Simulation summary

Q: What does DFT-r2SCAN give for Rh substituting for Co in hexagonal Co₃Si (P6₃/mmc, #194) (1 of 18 replaced)?
A: The cell parameter a is 4.922 Å, the c lattice constant is 3.932 Å, the average distance from the impurity site to the 12 nearest atoms is 2.491 Å and the ΔV_atom/V_atom is 1.958 %.

Q: What does r2SCAN+D3(BJ) give for trigonal Zr₄HfSe₇Te₃ (P3m1, #156)?
A: The cell parameter a is 3.828 Å and the c lattice constant is 31.97 Å.